First-principles data

Crystal	Symmetry	Functional	Closest S–O contact distance [Å]	Closest Sb–F contact distance [Å]	Closest K–O contact distance [Å]	Closest K–F contact distance [Å]
K2Sb(SO4)F3	P212121	DFT-r2SCAN	1.46	1.96	2.66	2.67